## rhombohedral Cr6AgSe8 (R-3, no. 148)
PBEsol+DMFT results
maximum PM-phase persistent d-shell moment: 0.384 μ_B
maximum instantaneous local moment of a d shell: 1.983 μ_B
mass enhancement factor: 1.381